Calculations on Al1 Au1 Cu1 In1 Te4 [No. 5] with DFT-LDA (remark: doubtful: it includes the strain energy of another functional's geometry) yield an excess enthalpy over a mechanical mixture of I4̄ AuCuIn₂Te₄ and I4̄ AuCuAl₂Te₄ of 5.930 meV per atom.

Calculations on Al3 Au2 Cu2 In1 Te8 [No. 5] with CAM-B3LYP (remark: doubtful: it includes the strain energy of another functional's geometry) yield an excess enthalpy over a mechanical mixture of I4̄ AuCuIn₂Te₄ and I4̄ AuCuAl₂Te₄ of 4.687 meV per atom.